With vdW-DF, we obtain for KO₃Ru (P2₁/c, monoclinic) (+1% biaxial strain parallel to (001)) a calculated band gap of 0.00 eV.